Simulation summary

Task: estimate the HSE result for trigonal KNaGe<sub>2</sub>As<sub>2</sub> (space group P3m1).
Answer: calculated band gap 1.0 eV